Calculated properties

We ran SG4 on a (010)-oriented surface of ordered Mg<sub>0.2</sub>Zn<sub>0.8</sub>Se<sub>0.8</sub>Te<sub>0.2</sub> (Imm2, No. 44) (film thickness 6.1 Å) (remark: doubtful: it includes the strain energy of another functional's geometry) and found that its specific surface energy is 0.39 J/m^2.
We ran PET-MAD-S 1.6 (machine-learned potential) on the (11-20) surface of LaYBiTe (R3m) (4.5 Å film) and found that its specific surface energy is 0.79 J/m^2.
We ran SCAN+rVV10 on the (0001) surface of Ti6Al2O (P-3m1) (9.3 Å film) (remark: doubtful: it includes the strain energy of another functional's geometry) and found that its specific surface energy is 2.57 J/m^2.
We ran PET-OMat-S (machine-learned potential) on the (101) surface of Pd4NiIn5 (P4/mmm) (12.6 Å film) and found that its specific surface energy is 1.02 J/m^2.
When the (100) surface of InSnBi (I4mm) (7.2 Å film) is calculated with HSE06 hybrid DFT (remark: doubtful: it includes the strain energy of another functional's geometry), the specific surface energy is 0.24 J/m^2.
When a (11-20)-oriented surface of Rh<sub>3</sub>Co<sub>4</sub> (R-3m, No. 166) (film thickness 5.2 Å) is calculated with r²SCAN+rVV10, the specific surface energy is 2.65 J/m^2.
When a (11-20)-oriented surface of CoPt (R3m, No. 160) (film thickness 4.0 Å) is calculated with BEEF-vdW (remark: doubtful: it includes the strain energy of another functional's geometry), the specific surface energy is 1.98 J/m^2.
When the (110) surface of CaPd2Sb (Pnma) (7.8 Å film) is calculated with r2SCAN meta-GGA, the specific surface energy is 0.95 J/m^2.
We ran PET-MAD-S 1.6 (machine-learned potential) on a (110)-oriented surface of MgLaAgIn (F-43m, No. 216) (film thickness 12.9 Å) and found that its specific surface energy is 0.80 J/m^2.
When the (001) surface of rock-salt ZrN (Fm-3m) (11.4 Å film) is calculated with DFT (PBEsol), the specific surface energy is 1.60 J/m^2.
We ran DFT (PBEsol) on a (001)-oriented surface of CaAg<sub>4</sub>P<sub>2</sub> (P4<sub>2</sub>/mnm, No. 136) (film thickness 6.1 Å) and found that its specific surface energy is 0.96 J/m^2.
We ran DFT-LDA on a (101)-oriented surface of Ta<sub>4</sub>FeZn (P4/mcc, No. 124) (film thickness 3.9 Å) (remark: doubtful: it includes the strain energy of another functional's geometry) and found that its specific surface energy is 3.07 J/m^2.
We ran DFT (PBEsol) on the (001) surface of ZnO (Pnma) (10.4 Å film) and found that its specific surface energy is 0.60 J/m^2.
We ran SevenNet-l3i5 (machine-learned potential) on a (11-20)-oriented surface of TiVC<sub>2</sub> (P6<sub>3</sub>/mmc, No. 194) (film thickness 6.0 Å) and found that its specific surface energy is 2.45 J/m^2.
When a (010)-oriented surface of Mg<sub>3</sub>SSe<sub>2</sub> (Cc, No. 9) (film thickness 12.4 Å) is calculated with r²SCAN+rVV10 (remark: doubtful: it includes the strain energy of another functional's geometry), the specific surface energy is 0.69 J/m^2.
We ran WC on a (11-20)-oriented surface of ordered SrMg<sub>0.5</sub>Zn<sub>0.5</sub> (R3m, No. 160) (film thickness 4.7 Å) (remark: doubtful: it includes the strain energy of another functional's geometry) and found that its specific surface energy is 0.64 J/m^2.
When a (100)-oriented surface of Hf<sub>2</sub>Ti<sub>3</sub>Ge<sub>4</sub> (P2<sub>1</sub>/c, No. 14) (film thickness 12.9 Å) is calculated with optB88-vdW (remark: doubtful: it includes the strain energy of another functional's geometry), the specific surface energy is 1.73 J/m^2.
We ran HSE06 hybrid DFT on a (100)-oriented surface of ordered In<sub>0.25</sub>Ga<sub>0.25</sub>Al<sub>0.5</sub>P (I-42m, No. 121) (film thickness 8.4 Å) and found that its specific surface energy is 1.18 J/m^2.
We ran DFT (PBEsol) on a (11-20)-oriented surface of HfZrO (P3m1, No. 156) (film thickness 4.8 Å) and found that its specific surface energy is 1.98 J/m^2.
When a (10-10)-oriented surface of Hg<sub>2</sub>NbF<sub>6</sub> (P-31m, No. 162) (film thickness 13.0 Å) is calculated with r2SCAN meta-GGA, the specific surface energy is 0.21 J/m^2.
When the (100) surface of BaZrIr (P4/nmm) (14.0 Å film) is calculated with r²SCAN+SOC, the specific surface energy is 1.04 J/m^2.
We ran PET-OMat-S (machine-learned potential) on a (100)-oriented surface of perovskite YVO<sub>3</sub> (Pnma, No. 62) (film thickness 8.4 Å) and found that its specific surface energy is 1.32 J/m^2.
We ran BEEF-vdW on a (100)-oriented surface of La<sub>2</sub>ScGe<sub>2</sub> (P4/mbm, No. 127) (film thickness 11.2 Å) (remark: doubtful: it includes the strain energy of another functional's geometry) and found that its specific surface energy is 1.24 J/m^2.
We ran DFT-LDA on a (0001)-oriented surface of molybdenum digermanide (P6<sub>2</sub>22, No. 180) (film thickness 9.0 Å) (remark: doubtful: it includes the strain energy of another functional's geometry) and found that its specific surface energy is 1.74 J/m^2.